DFT results

According to HSE06, a neutral Zr interstitial in Hf2ZrRh in P4/mmm (32-atom cell, from the pure elements) (remark: doubtful: it includes the strain energy of another functional's geometry) has a formation energy of 3.79 eV.
At the PBEsol level, the point defect Zn_{S} (q = 0) in Be2Zn3SSe4 in I-4m2, no. 119 (50-site supercell, all Δμ = 0 relative to the elemental phases) shows a formation energy of 5.11 eV.
According to r2SCAN+rVV10, a neutral Ni vacancy (site 1 of 2) in D022 MoNi3 in I4/mmm (36-atom cell, Mo-rich) has a formation energy of 1.69 eV.
According to PBEsol, the point defect Hf_{Te} (q = 0) in a sheet of Hf2SiAsTe2 (54-site supercell, all Δμ = 0 relative to the elemental phases) has a formation energy of 4.68 eV.
At the r2SCAN+rVV10 level, a neutral Ga vacancy in Sc3GaO in P63/mmc (30-atom cell, from the pure elements) shows a formation energy of 4.41 eV.
At the r2SCAN level, a neutral H interstitial in W2SeTe3 in P-3m1 (48-atom cell, from the pure elements) (remark: doubtful: it includes the strain energy of another functional's geometry) shows a formation energy of 0.79 eV.
At the r2SCAN level, a neutral Ba vacancy in Ba2SrIn2As4 in P-1 (36-atom cell, from the pure elements) shows a formation energy of 4.12 eV.
According to PBEsol, the point defect Ba_{i} (q = 0) in Ba3YFe2O9 in P-3m1, no. 164 (30-site supercell, all Δμ = 0 relative to the elemental phases) (remark: doubtful) has a formation energy of 5.48 eV.
At the PBEsol level, the point defect Va_{Cu} (q = 0) in Sr3Sc2Cu2O5Se2 in I4/mmm, no. 139 (28-site supercell, all Δμ = 0 relative to the elemental phases) shows a formation energy of 0.16 eV.
According to PET-OMAD-S (machine-learned potential), the point defect Va_{Pd} (q = 0) (site 1 of 3) in Ba2MgPd4In3 in P-4m2, no. 115 (30-site supercell, all Δμ = 0 relative to the elemental phases) has a formation energy of 0.95 eV.
According to LDA, the point defect Ag_{In} (q = 0) in AgInGa2 in P4/mmm, no. 123 (32-site supercell, all Δμ = 0 relative to the elemental phases) (remark: doubtful: it includes the strain energy of another functional's geometry) has a formation energy of 0.35 eV.
At the MACE-MPA-0 (machine-learned potential) level, a neutral Ru-on-Ir antisite (site 2 of 2) in RuIr3O8 in Immm (24-atom cell, from the pure elements) shows a formation energy of -0.70 eV.